Task: estimate the r²SCAN+rVV10 result for RhMgSr₂ (space group R3m) (remark: metallic, and in good metals electrons carry most of the heat).
Answer: bulk over shear modulus 2.99, longitudinal sound speed 2.96 km/s, transverse sound speed 1.43 km/s, mean sound speed 1.60 km/s, Debye temperature 147 K and minimum lattice thermal conductivity 0.31 W/(m K)

Task: estimate the r²SCAN result for Mo₅V₅Si₆ (space group Amm2).
Answer: energy of formation -0.53 eV/atom

Q: What does r²SCAN give for AgSe (space group C2/c)?
A: The bulk modulus is 42 GPa.

Q: What does r²SCAN give for Ca2PdZn4Ga3 (space group P-4m2)?
A: The bulk modulus is 70 GPa.

Task: estimate the r²SCAN+rVV10 result for Au₂CuBr₆ (space group P2₁/c).
Answer: states at Fermi level with spin-orbit coupling 0.07 per eV per atom

Q: What does r²SCAN give for InZr₃Hf₄ (space group Immm)?
A: The states at the Fermi level per eV per atom of its element (Hf 5d) is 0.84, the states at the Fermi level per eV per atom of its element (Zr 4d) is 1.02, the states at the Fermi level per eV per atom of its element (In 5s) is 0.026 and the states at the Fermi level per eV per atom of its element (In 5p) is 0.33.

Task: estimate the r²SCAN result for GaAu₄Ca₅ (space group P4/mmm).
Answer: resistivity times mean free path along worst axis 19.1 ×10⁻¹⁶ Ω m²

Q: What does r²SCAN give for CdZn4Se4S (space group Imm2)?
A: The electron mass (along a) is 0.14 m_e, the electron mass (along c) is 0.14 m_e and the electron mass (along b) is 0.14 m_e.